At the TM level, La2HfZrO7 (Cm) shows a formation energy referenced to the C2/m phases of La2Zr2O7 and La2Hf2O7 of -0.032 meV/atom.